Crystal; System; Theory; Remark; Result
model native oxide of W: a-WO₃, 4.1 OH nm⁻²; reaction O-H* + Ru(EtCp)(NC4H4) → O-Ru(NC4H4)* + EtCpH (Ru(EtCp)(NC4H4) = (ethylcyclopentadienyl)(pyrrolyl)ruthenium), 1.46 nm² periodic slab model; optB88-vdW//r2SCAN+rVV10; "not checked against measurements; one patch of a glass that a learned potential made"; "ΔE, separated reactants → adsorbed products -0.54 eV; ΔE, separated reactants → separated products 0.91 eV; ΔE_des (gaseous product) 1.45 eV"
gas-phase reaction Ba(iPr-amd)2 → Ba(iPr-amd) + iPr-amd; iPr-amd: N,N'-diisopropylacetamidinato; PBE0-D3(BJ); -; "d_min(Ba-N) to the leaving ligand in the reactant 2.605 Å; max. Ba-N bond length, leaving ligand in reactant 2.642 Å; summed Wiberg-Mayer bond order to the departing ligand 0.36; Bader charge of the leaving ligand in the reactant -0.79 e; unrelaxed electronic dissociation energy 412 kJ/mol"